- ferroelectric TaLiO$_{3}$ (R3c), beryllium-for-lithium substitution, 1 out of 8: HSE calculated E$_{LUMO}$ − E$_{HOMO}$ 0.000 eV
- CoRhScSi$_{2}$ (I$\bar{4}$m2): r²SCAN heat of formation -0.90 eV atom⁻¹
- AlAu$_{3}$Pd (C2/m): HSE (remark: doubtful: it includes the strain energy of another functional's geometry) heat of formation -0.36 eV atom⁻¹
- ZnBaO$_{2}$ (Pna2$_{1}$), (010) surface, slab thickness = 11.0 Å: GGA-PBEsol ionization potential (IP) 3.77 eV
- AlCoNb (I4mm), tantalum-for-niobium substitution, 1 out of 9: r²SCAN unit-cell parameter a 2.898 Å, lattice constant c 10.15 Å, average nearest-neighbor distance at the 14-coordinate dopant site 2.865 Å, change in cell volume per atom -0.095 %
- 4Ha-TaSe$_{2}$, sodium-for-tantalum substitution (site 3 of 3), 1 out of 12: rev-vdW-DF2 (remark: doubtful: it includes the strain energy of another functional's geometry) ΔE$_{sub}$ 2.07 eV
- TaSn2 (I4/mcm): r2SCAN+rVV10 mean density of states in a window of roughly ±0.4 eV centred on E$_{F}$ 0.524 states/eV per atom
- Li4CaSb2 (R-3m), (11-20) surface, 9.3 Å film: HSE calculated direct band gap 1.596 eV
- SnIn$_{2}$Br$_{2}$I$_{2}$ (P$\bar{1}$), neutral interstitial bromine, 35-atom supercell, elemental reference states: GGA-PBEsol ΔE$_{f}$ -0.36 eV
- MnIr2Al4 (R-3m): GGA-PBEsol magnetization M 0.45 μ_B/atom
- TaTe4I (P-1): rMGGAC calculated band gap E$_{g}$ 0.54 eV
- Tl$_{2}$CuAgCl$_{6}$ (I4/mmm), (100) surface, slab thickness = 6.9 Å: r²SCAN average nearest-neighbour interatomic distance 2.460 Å, film thickness measured between the outermost atomic centers 6.546 Å, smallest interatomic separation 2.204 Å